Computed values

CsLa₂CuSe₄ (space group Cmcm, #63), (130) face, terminated by a half layer of Cu over Cs, from the bulk band edges by r²SCAN+rVV10 => ionization energy 4.19 eV
AgGaSeS (space group I2₁2₁2₁, #24), S-site vacancy (V_S) by r²SCAN with HSE06 band edges => transition level (2+/0) above Ev 0.67 eV, transition level (2+/0) below Ec 1.19 eV, acceptor level (0/-) above Ev 1.47 eV, acceptor level (0/-) below Ec 0.40 eV